At the PBEsol level, La1 Si1 Zn1 (#187) shows a lowest Γ-point phonon frequency excluding acoustic modes (imaginary reported as negative) of 115.2 cm-1.

In the lab, ZnGeP2 (I-42d) shows an electronic permittivity of 10.07 (chalcopyrite) and a refractive index of 3.09 (chalcopyrite). According to r2SCAN+D3(BJ), chalcopyrite ZnGeP$_{2}$ (#122) has a lowest Γ-point phonon frequency excluding acoustic modes (imaginary reported as negative) of 100.6 cm-1, a mean electronic dielectric constant ε$_{∞}$ of 10.48 and a long-wavelength refractive index n$_{∞}$ averaged over polarisation directions of 3.237.